Computed values

K atom inserted into amorphous Sc₂O₃, charge state +1, averaged over cells by r²SCAN (remark: not checked against measurements; a learned potential made the glass; a lower path may be missing) -> diffusion barrier for 10 Å of travel starting at the global-minimum site 3.45 eV
gas-phase ion-pair formation e⁻ + SnCl2(NHMe2) → SnCl2⁻ + HNMe2⁺ + e⁻ by CCSD(T)//ωB97X-D3(BJ) (remark: not checked against measurements) -> thermochemical threshold at 0 K 7.92 eV
AlOs (space group Pm3̄m), interstitial argon diffusion, Ar adjacent to 3 Os and 2 Al at the highest saddle of the three-dimensional diffusion path, with host Os shifted out of lattice positions by r²SCAN -> Ar Bader charge -0.50 e, Ar Bader volume 12.7 Å³
unsupported 6-cation-layer HfO₂ (001) slab cleaved from the monoclinic P21/c phase, 2×1 lateral cell (53 Å²), no adsorbates, 1 substitutional Si at Hf sites, dopants in cation layer 1 from the surface by r2SCAN+rVV10 (remark: not checked against measurements; includes a lasting rearrangement of the host) -> mean Δ bond vector, doped vs undoped, in cation layer 1 from the dopant-side face 0.54 angstrom, mean Δ bond vector, doped vs undoped, in cation layer 2 from the dopant-side face 0.25 angstrom, mean Δ bond vector, doped vs undoped, in cation layer 3 from the dopant-side face 0.07 angstrom, mean Δ bond vector, doped vs undoped, in cation layer 4 from the dopant-side face 0.03 angstrom, mean Δ bond vector, doped vs undoped, in cation layer 5 from the dopant-side face 0.02 angstrom, mean Δ bond vector, doped vs undoped, in cation layer 6 from the dopant-side face 0.01 angstrom
RuSi (space group Pm3̄m), potassium diffusing by the vacancy mechanism, substituting for Ru, as a complex with a vacant Ru site by PBEsol on r2SCAN geometries (remark: not checked against measurements; an upper bound; activation energies built on it missed their lab check) -> 3D migration barrier 3.41 eV, E_saddle,max (solute hops) − E_min (solute–vacancy pair) 0.14 eV
Ru2Al3 (space group I4/mmm), free-standing 1.09 nm diameter [110] nanowire, 30 atoms per repeat, as Al18Ru12 by PBEsol on rescaled r2SCAN geometries (remark: not checked against measurements) -> per-atom excess energy E_exc vs. bulk (0 K) 0.814 eV per atom, excess energy normalized by the nominal surface area at 0 K 2.64 J m⁻²
F-43m BAs with [Mg_B] = 1.1×10²¹ cm⁻³ (3.12% of B sites), regularly spaced neutral dopants, constrained to the pristine r2SCAN cell, no SO coupling by r²SCAN (remark: not checked against measurements) -> doping-induced shift of the lowest sublevel of the split valence band edge -0.929 eV, spectral weight of the lowest sublevel of the split valence band edge 16 %, shift of the second-lowest VBM sublevel (doped − undoped) 0.247 eV, weight of the second-lowest split VBM level in the spectral function 81 %
amorphous indium gallium oxide with an atomic In:Ga ratio of 1:5, O atom (bonded to 3 Ga; 2.02 Å from the defect) at an O vacancy (charge 0; the missing O was bonded to 3 Ga; nearest metals Ga at 1.5 Å, Ga at 1.6 Å, Ga at 2.1 Å, Ga at 3.3 Å and Ga at 3.4 Å) by LAK on r2SCAN geometries (remark: such values missed their lab check; a learned potential made the glass) -> ¹⁷O QCC (C_Q) -6.26 MHz
decomposition of SiH₂Cl₂* into SiHCl₂* and H* over Si-terminated C54 TiSi₂(111) with C₆H₆ preadsorbed at 1.7 × 10¹⁴ cm⁻², slab cell with a surface area of 1.82 nm² by harmonic transition-state theory on rev-vdW-DF2 (remark: this method missed its lab check on clean surfaces' barriers; it may split as it lands) -> log10 k_fwd (s⁻¹) at 200 °C 12.2, log10 k_fwd (s⁻¹) at 300 °C 12.4, log10 k_fwd (s⁻¹) at 400 °C 12.5
H interstitial in amorphous In-Si-O (In:Si = 5:1), charge: -1, H–In bond: 1.72 Å, nearest O to H: 2.34 Å by r²SCAN (remark: a learned potential made the glass; this method's wavenumbers just missed their lab check) -> maximum harmonic vibrational wavenumber of H 1789 1/cm, H Bader charge -0.33 e
(1̄11) face of bare monoclinic ZrO₂, ordered monolayer of the alcohol C8H18O (R-OH → RO* + H*, R = octyl, H* on a surface anion), grafting density 2.25 molecules/nm², 1 per simulation cell by rev-vdW-DF2 -> number of gauche dihedrals in the tail chains 0 per cell, average number of bonds anchoring the adsorbate to the surface 1 per molecule, O(molecule)–Zr(surface) bond length 2.01 angstrom
near-surface diffusion of N away from the bulk in Si/Ti-terminated Ti₅Si₃(0001), 10.4 N/nm² adlayer (5 per cell), initial state: weakest-bound atom at its most stable site up to 2.15 Å deep, final state: at its most stable surface site, others adsorbed throughout by r2SCAN+rVV10 on rescaled rev-vdW-DF2 geometries (remark: not checked against measurements; the slab may have a lower magnetic state; metastable, as a structure with one of the layer's atoms under the surface lies lower; the highest saddle may be that of a move along the surface) -> overall barrier height excluding zero-point energy 3.39 eV
Q³ α-cristobalite SiO₂(101) surface (4.9 SiOH nm⁻²), band of the O-H stretch of weakly hydrogen-bonded OH bonded to Si (one mode per cell) at the reacting site before the step O-Ru(C5H5)(CO)2* + H2O → O-Ru(OH)(CO)2* + CpH (earlier: RuCpEt(CO)2 binds at O-H and loses Et as C2H6), 1.6 nm² per periodic cell by rev-vdW-DF2 (remark: not checked against measurements) -> infrared intensity I⊥ (per cell, field perpendicular to the surface plane) 54 km/mol
reaction Co(acac)2* → Co(CH3C(O)CHC(CH2)O)(acac)* + H* on Co/Si-terminated CoSi(100) precovered with 10.2 H per nm², 1.56 nm² cell, acac: acetylacetonate by rev-vdW-DF2 (remark: this method missed its lab check on clean surfaces' barriers) -> activation barrier relative to the adsorbed reactant 1.33 eV, TS energy vs. gas-phase reactant -0.34 eV, change in transition-state energy from the clean surface, with both energies relative to the gas 1.95 eV
zirconium at the coincidence-lattice interface of molybdenum (110) with the tantalum-terminated (0001) face of WC-type TaN, one solute per 1.05 nm² of interface, lattice-matched at 15:14 surface cells with a 0.4° twist, mismatch strain of 1.4% and -0.7% taken up by TaN by RPBE (remark: not checked against measurements; an idealized interface, with no sites tried inside the TaN) -> segregation energy at the most stable site, relative to a substitutional site in bulk Mo (negative = favorable segregation) 0.08 eV
amorphous In-Ga-Zn-O (In:Ga:Zn = 3:1:1), Zn atom (bonded to 4 O; 2.54 Å from the defect) at interstitial H (charge -1; as a hydroxyl; nearest metals Zn at 2.5 Å, Ga at 2.7 Å, In at 2.7 Å, Zn at 2.7 Å and In at 2.9 Å) by LAK on r2SCAN geometries (remark: such values missed their lab check; a learned potential made the glass; it may ionize in a larger cell; metals trap two of the electrons, and in HSE06 such forms are almost never as stable as charge +1) -> QCC C_Q for Zn-67 -9.3 MHz
decomposition of Si₂H₆* to SiH₃SiH₂* + H* over silicon-terminated NbSi₂(101̄2) with preadsorbed iodine (5.2 atoms/nm²), slab cell with a surface area of 1.53 nm² by harmonic transition-state theory on rev-vdW-DF2 (remark: this method missed its lab check on clean surfaces' barriers; the surface itself rearranges; an adsorbed state may be short-lived; the layer rearranges into a higher form than its reference, and a lower one may exist; no saddle, as the path falls straight to the products) -> log10 k_fwd (s⁻¹) at 200 °C 11.6, log10 k_fwd (s⁻¹) at 300 °C 11.4, log10 k_fwd (s⁻¹) at 400 °C 11.2
Ru replacing Al at the coincidence-site interface joining the (110) face of NiAl to a graphene bilayer, solute at the most open Al position (substitutional), 1.04 nm² per solute, 9:20 matched surface cells, 30° in-plane twist, 0.8% and -1.2% strain on graphene by r2SCAN+rVV10 (remark: not checked against measurements; an idealized interface, with no sites tried inside the graphene) -> energy of the segregated solute minus that of the solute on a substitutional site in bulk NiAl 0.22 eV
B₂Hf (space group P6/mmm), solute Os atoms, chemical-potential range limited by precipitation of the pure elements or by vacancies forming spontaneously, without other compounds as competing phases by optB86b-vdW on r2SCAN geometries (remark: not checked against measurements; may not be converged with the cell's size; this route is in doubt) -> equilibrium Ea for interstitial diffusion from the ground-state site, Hf-rich 8.37 eV, equilibrium Ea for interstitial diffusion from the ground-state site, B-rich 11.49 eV
CuCl(110) slab, reaction Cu* + Cl* + CF3COOH(g) → Cu vacancy + Cu(CF3COO)(g) + HCl(g) at a top Cu atom (originally bonded to 3 Cl), 1.60 nm² slab cell by ωB97M-V//r2SCAN+rVV10 (remark: r2SCAN+rVV10 missed its lab check on which materials etch; the whole slab distorted, so it may not be the real surface) -> overall reaction energy, normalized per atom removed 3.29 eV
single Ti adatom at a square-microfacet (A-type) step on the Ag(111) surface by RPBE (remark: the same calculation in r2SCAN+rVV10 missed its lab check on metal adatoms; the adatom is metastable, as it's lower once it enters or rearranges the surface) -> E_ads at the step foot (vs. free atom, negative = bound) -2.908 eV
C on O's site with added H near the interface of amorphous SiO2 on β-Ga2O3(-201), site 3.2 Å deep in the β-Ga₂O₃ layer from interface 1 by r²SCAN (remark: one site in one model; includes a wider rearrangement of the stack; an unsure charge correction; its depth differs with its charge; the passivant doesn't stay bonded at the defect; not checked against measurements) -> binding energy (positive if bound) relative to a free H atom (Fermi level at the VBM of β-Ga2O3) 6.77 eV
amorphous In-Ga-Zn oxide (In:Ga:Zn = 10:1:1), O atom (neighbours In at 2.05 Å (which has 6 O), In at 2.10 Å (5 O), In at 2.10 Å (5 O); 2.07 Å from the defect) at an O vacancy (charge +2; the missing O was bonded to 3 In; nearest metals In at 1.8 Å, In at 2.4 Å, In at 2.5 Å, In at 3.2 Å and In at 3.3 Å), 1 eV broadening, energy scale calibrated to ZnO's measured peak by r2SCAN with half a core hole (remark: such values missed their lab check; a learned potential made the glass) -> O K-edge onset energy (σ = 0.25 Mb) 530.94 eV, center of gravity of the O K-edge absorption from 528 to 548 eV 538.71 eV, oxygen K-edge absorption peak energy (1st of 5 peaks) 532.4 eV, energy position of oxygen K-edge XANES peak 2 of 5 534.2 eV, O K-edge XANES peak position (peak 3 of 5) 537.1 eV, energy of the 4th of 5 peaks in the oxygen K-edge X-ray absorption spectrum 542.2 eV
NTa (space group P6̄2m), rhenium diffusing by the vacancy mechanism, substituting for Ta, as a complex with a vacant Ta site by RPBE on r2SCAN geometries (remark: not checked against measurements; may not be converged with the cell's size) -> impurity–vacancy binding energy (positive if attractive) 0.66 eV